First-principles data

Ta (110)/MoN (10−11) by r²SCAN+rVV10 (remark: this method failed its lab check) -> work of separation 4.72 J/m², work of adhesion (at most twice the metal's surface energy) 4.72 J/m², contact angle 50 degrees
MoS2 (0001) (P63/mmc) on top of Rb2PtC2 (10-10) (P-3m1) by r²SCAN+rVV10 -> work of separation 0.35 J/m², shortest distance across 3.33 Å, interface dipole 2.60 eV
Ni2In3 on N-terminated diamond(110) by r²SCAN with HSE06 band edges (remark: this method failed its lab check) -> electron barrier 2.25 eV, hole barrier 3.05 eV
film of SnSe (111) (Cmcm) on TiS2 (0001) (P-3m1) by r²SCAN+rVV10 with HSE06 band edges -> valence offset (film less substrate) 0.19 eV, conduction offset (film less substrate) 0.07 eV